Computed values

formula; symmetry; system; functional; remark; result
orthorhombic Ag3AlS4; Pmm2, no. 25; -; PET-OMat-S (machine-learned potential); -; configurational energy (I-42m ordering taken as zero) 9.191 meV atom⁻¹
monoclinic C9H3Cl2NO2S; C2/c, no. 15; -; HSE12; -; theoretical minimum direct band gap 4.050 eV
CaTiN2O8; P-3; -; DFT-PBEsol; without LO-TO splitting; ω_max(Γ) 1124 1/cm
CSe2; P42/mnm; at 3 GPa, started as P41212; MACE-MPA-0 (machine-learned potential); doubtful: it includes the strain energy of another functional's geometry; enthalpy difference with respect to the P42/mnm structure -7.77 meV atom⁻¹